First-principles data

crystal & case & functional & remark & change in the same atom's Pt 4f binding energy on introducing the defect [eV] & Pt 4f ΔBE, initial-state part (with defect minus without, same atom) [eV] & core-hole screening contribution to the Pt 4f shift with respect to the same atom in the absence of the defect [eV] \\
\hline
monoclinic HfO2(010) between platinum(111) electrodes & Pt atom (bonded to 1 H at 1.76 Å and 9 Pt at 2.73 to 2.86 Å; bonded to the added H; 2.0 Å into the electrode from the electrode's outer plane) at interstitial H (3.8 Å into the electrode from the electrode's outer plane) in a stack & PBEsol ΔSCF on r²SCAN geometries & atoms' shifts narrowly missed their lab check; one small model of the interface; a lower structure may be missing & 0.08 & -0.05 & 0.13 \\